DFT results

Calculations on the silver-containing Σ = 7 (321)[$\bar{1}$11] symmetrical tilt boundary in face-centred cubic Ir (on Ir sites, solute coverage 3.62 atoms/nm²) with r2SCAN meta-GGA (remark: the solute changed the boundary's structure) yield a shortest Ag–Ir interatomic distance of 2.77 angstrom, a net Bader charge of the Ag solute atom of 0.25 e and a GB expansion along the plane normal, referenced to the clean GB of 0.20 angstrom.